| compound | symmetry | system | method | remark | result |
|---|---|---|---|---|---|
| Mo5W4(110) surface | I4/mmm, tetragonal | slab thickness = 20.0 Å | r2SCAN | doubtful | N(E) within ~0.2 eV of E_F 0.563 states/eV per atom |
| AuZr(110) surface | P4/mmm, tetragonal | slab thickness = 10.7 Å | rSCAN | - | N(E) within ~0.2 eV of E_F 1.173 states/eV per atom |
| CaS2Y(110) surface | P4/mmm, tetragonal | slab thickness = 11.0 Å | r2SCAN | - | N(E) within ~0.2 eV of E_F 0.285 states/eV per atom |
| AsCaNNi(100) surface | P4/nmm, tetragonal | slab thickness = 7.3 Å | r2SCAN+rVV10 | - | N(E) within ~0.2 eV of E_F 0.487 states/eV per atom |
| FePt2 | I4/mmm | (001) surface, 17.0 Å film | WC | - | N(E) within ~0.2 eV of E_F 0.821 states/eV per atom; spin polarization around the Fermi energy -23.15 %; largest single-site spin moment (m_max) 2.928 μ_B; E_MCA/A of the film (> 0 for easy axis) 35.99 mJ/m²; element-resolved orbital moment for the most magnetic element 0.066 μ_B |
| N6TaTi2Zr3(010) surface | C2/m, monoclinic | slab thickness = 14.0 Å | HSE06 | - | N(E) within ~0.2 eV of E_F 0.331 states/eV per atom |
| ordered W1.5Mo0.5Cr | P4/mmm, tetragonal | - | BLYP | - | N(E) within ~0.2 eV of E_F 0.555 states/eV per atom |
| CoGeNi(110) surface | Pmc21, orthorhombic | slab thickness = 10.0 Å | HSE06 | - | N(E) within ~0.2 eV of E_F 0.234 states/eV per atom; spin polarization around the Fermi energy 4.23 %; largest single-site spin moment (m_max) 1.905 μ_B |
| Ni2Si4Zr3 | C2/m, monoclinic | - | HSE12s | - | N(E) within ~0.2 eV of E_F 0.288 states/eV per atom |
| B2 SbU(110) surface | - | slab thickness = 7.8 Å | r2SCAN | - | N(E) within ~0.2 eV of E_F 0.780 states/eV per atom; spin polarization around the Fermi energy 67.94 %; largest single-site spin moment (m_max) 2.911 μ_B |
| MgO4Ru(001) surface | P2/c, monoclinic | slab thickness = 10.1 Å | BEEF-vdW | - | N(E) within ~0.2 eV of E_F 0.676 states/eV per atom |
| TaMoSi | Pnma | (001) surface, 8.0 Å film | LDA | - | N(E) within ~0.2 eV of E_F 0.745 states/eV per atom |
| AlTi5Zn4 | P4/mmm, tetragonal | - | LDA | - | N(E) within ~0.2 eV of E_F 1.120 states/eV per atom; largest single-site spin moment (m_max) 0.000 μ_B |
| Ru5Co | R32 | (10-10) surface, 4.0 Å film | r2SCAN | - | N(E) within ~0.2 eV of E_F 1.101 states/eV per atom; spin polarization around the Fermi energy 4.16 %; largest single-site spin moment (m_max) 2.131 μ_B |
| MgZn2Zr(110) surface | P4/mmm, tetragonal | slab thickness = 4.4 Å | r2SCAN | - | N(E) within ~0.2 eV of E_F 0.956 states/eV per atom |
| CrIr2 | Cmcm | - | HSE06 | - | N(E) within ~0.2 eV of E_F 0.545 states/eV per atom |